When a surface Ni atom (bonded to 6 Al and 4 Ni, and to 2 C of the adsorbate; level with the adsorbate-free surface's top heavy atom) beside intact adsorbed hexafluoroacetylacetone (enol) on bare NiAl(110) (coverage 1.08 per nm²) is calculated with r2SCAN on r2SCAN+rVV10 geometries, the Bader charge of Ni (ground state) is -1.13 e and the Bader charge of Ni (with the core hole, counting its charge) is -0.54 e.